Computed values

Within GGA-PBE, YSc<sub>2</sub>Al<sub>2</sub>GaN<sub>6</sub> (#5) is found to have a calculated density of 4.911 g/cm³, an average distance from each atom to its closest neighbor of 2.102 angstrom, a unit cell dimension a of 5.457 angstrom, a unit cell dimension b of 9.364 angstrom, a c lattice constant of 5.466 angstrom and an angle between the a and c axes of the conventional cell of 110.6 deg.

Within r²SCAN, the TaTiRu<sub>2</sub> (110) surface (#123) (6.6 Å film) is found to have a workfunction of 4.65 eV.

A sheet of MoTeSe was studied in GGA-PBE, where its calculated energy gap equals 1.23 eV.

The (010) surface of orthorhombic Ag2SO4 (Fddd) (5.7 Å film) was studied in LDA, where its E<sub>vac</sub> − E<sub>CBM</sub> equals 5.13 eV.

A (100) film of CsNa<sub>2</sub>BO<sub>3</sub> (about 9 Å thick, with S for the outermost O) was studied in PBE0@PBE, where its calculated E<sub>g</sub>^dir equals 3.856 eV.

A tin-for-titanium substitution in titanium monoselenide (#62) (25% Sn) was studied in GFN1-xTB (tight binding) (remark: doubtful: it relaxed to a cell whose proportions differ from the given one's by over 8%), where its DOS near E<sub>F</sub> (about ±0.4 eV) equals 2.370 states/eV per atom.

Neutral selenium on the sulfur site (site 2 of 2) in W<sub>3</sub>MoS<sub>2</sub>Se<sub>6</sub> (#8) (24-atom cell) was studied in HSE06@PBE, where its calculated largest E<sub>g</sub> near the Fermi energy equals 1.342 eV and its calculated HOMO-LUMO gap equals 1.342 eV.

Within GGA-PBE, Cd<sub>2</sub>ZrO<sub>4</sub> (#141) is found to have a calculated largest E<sub>g</sub> near the Fermi energy of 2.121 eV and a calculated HOMO-LUMO gap of 2.121 eV.

A zirconium-for-scandium substitution in C15 ScAl<sub>2</sub> (#227) (1 in 8) was studied in GGA-PBEsol, where its substitution energy E<sub>sub</sub> equals -0.19 eV.

2H-AuAlO2 (P63/mmc) was studied in GGA-PBE, where its volume equals 11.6 Å3/atom.

Within LDA, the (11-20) surface of Sn2SiC (R3m) (3.8 Å film) is found to have a calculated E<sub>g</sub>^dir of 0.449 eV.

Within GGA-PBEsol, Ca<sub>2</sub>Si<sub>2</sub>As<sub>2</sub>PBr<sub>3</sub> (#8) is found to have a calculated density of 3.540 g/cm³, an average distance from each atom to its closest neighbor of 2.523 angstrom, a unit cell dimension a of 18.57 angstrom, a unit cell dimension b of 4.038 angstrom, a c lattice constant of 7.024 angstrom and an angle between the a and c axes of the conventional cell of 97.29 deg.